Computed values

We ran GGA-PBEsol on YbRu2Ge2 in I4/mmm and found that its lattice parameter a is 4.186 Å and its c-axis lattice parameter is 9.909 Å. In experiments on it, a = 4.203, c = 9.763 Å (CeAl2Ga2 type).

We ran r²SCAN on an Au(Ag) center in Ag2HgSnS2Te2 in Fmm2 (substitution level 1/8) (remark: doubtful: the cells may differ in a second way, such as a distortion that only some of them made, so their differences needn't come from the stated change) and found that its lattice parameter a is 8.787 Å, its c-axis lattice parameter is 12.20 Å and its volume change per atom is 1.343 %.

When Si substituting for C in Mo2C in Pbcn (25% Si) is calculated with r²SCAN, the lattice parameter a is 4.763 Å, the lattice parameter b is 6.231 Å, the c-axis lattice parameter is 5.477 Å, the mean dopant–neighbour distance over the 6 closest atoms is 2.366 Å and the volume change per atom is 8.787 %.

We ran GGA-PBEsol on a Ni(Ru) center in RuCuAl3 in I4mm (substitution level 1/5) and found that its lattice parameter a is 3.101 Å, its c-axis lattice parameter is 14.01 Å, its mean dopant–neighbour distance over the 14 closest atoms is 2.754 Å and its volume change per atom is -0.327 %.